Q: What does MS2 give for ordered CoIrSb₂Te₀.₅Se₁.₅ (P1, #1)?
A: The computed VBM–CBM gap is 0.78 eV.

Task: estimate the DFT (r2SCAN) result for BaIrNiAu (R3m, #160).
Answer: computed VBM–CBM gap 0.00 eV